Simulation summary

* amorphous SiO2 surface carrying 4.1 × 10¹⁴ OH/cm², band of the O-C stretch of CH3 bonded to O (mixed with the skeletal bend at Si bonded to C and three O; Si-O stretch of O bonded to C and Si; the higher in wavenumber of 2 such; one mode per cell) at the reacting site after the step O-H* + SiPh(OMe)3 → O-SiPh(OMe)2* + MeOH, simulation cell of 1.5 nm²: r2SCAN+rVV10 (remark: not checked against measurements; one small patch, and a learned potential made the glass; the product may have lower forms) IR band intensity per simulation cell (electric field along the surface normal) 71 km/mol
* hydroxyl-terminated α-Al2O3(0001) (15.3 μ-OH/nm²), band of the O-H stretch of OH bonded to two Al (the higher in wavenumber of 2 such; 3 modes per cell) at the reacting site after the step O-H* + O-HfCl3* → (O)2HfCl2* + HCl (earlier: HfCl4 binds at O-H and loses Cl as HCl), simulation cell of 1.4 nm²: rev-vdW-DF2 (remark: not checked against measurements; the product may have lower forms) IR band intensity per simulation cell (electric field along the surface normal) 37 km/mol
* clean (0001) surface of ruthenium, band of the up-and-down vibration of H bonded to three Ru (one mode per cell) at the reacting site before the step Et* + H* → C2H6 (earlier: C2H6 dissociates at a bond to H), simulation cell of 1.0 nm²: DFT-PBEsol (remark: not checked against measurements) IR band intensity per simulation cell (electric field along the surface normal) 0.3 km/mol
* Si(100)-(2×1), with one NH2 and one H on each dimer, and every NH2 on the same side of the row, band of the Si-N stretch of NH2 bonded to Si (mixed with the motion of the slab's own bonds; one mode per cell) at the reacting site after the step N-H* + MoO2Cl2 → N-MoO2Cl* + HCl, 1.2 nm² cell: DFT-PBEsol (remark: not checked against measurements; the product may have lower forms) IR band intensity per simulation cell (electric field along the surface normal) 2.7 km/mol
* NH2/NH-terminated β-Si3N4(0001) (6.0 NH2 nm⁻², 6.0 NH nm⁻²), band of the symmetric N-H stretch of weakly hydrogen-bonded NH2 bonded to Si (4 modes per cell) at the reacting site after the step N-H* + MoF6 → N-MoF5* + HF, simulation cell of 1.5 nm²: DFT-PBEsol (remark: not checked against measurements; the product may have lower forms) IR band intensity per simulation cell (electric field along the surface normal) 20 km/mol
* bare AlN(10-10), band of the rock of CH3 bonded to N (the 4th highest in wavenumber of 4 such; one mode per cell) at the reacting site after the step SiMe3(NMe2) → SiMe3* + NMe2*, simulation cell of 0.9 nm²: rev-vdW-DF2 (remark: not checked against measurements; the product may have lower forms) IR band intensity per simulation cell (electric field along the surface normal) 0.0 km/mol
* otherwise H-passivated (110) surface of Ge, band of the bend of GeH bonded to three Ge (4 modes per cell) at the reacting site after the step SiH2Cl2(g) → SiHCl2* + H* (at two bonded surface atoms (bare Ge and bare Ge)), simulation cell of 1.4 nm²: DFT-PBEsol (remark: not checked against measurements; the product may have lower forms) IR band intensity per simulation cell (electric field along the surface normal) 1.5 km/mol
* hydroxylated (-111) surface of monoclinic HfO2 with 2.3 terminal OH/nm² and 2.3 bridging OH/nm², band of the skeletal bend at C bonded to Mo and O (mixed with the skeletal bend at Mo bonded to five C and O; skeletal bend at O bonded to C and Hf; the highest in wavenumber of 3 such; 2 modes per cell) at the reacting site after the step Mo(CO)6 → Mo(CO)5* + CO, simulation cell of 1.3 nm²: r2SCAN+rVV10 (remark: not checked against measurements; the product may have lower forms) IR band intensity per simulation cell (electric field along the surface normal) 0.8 km/mol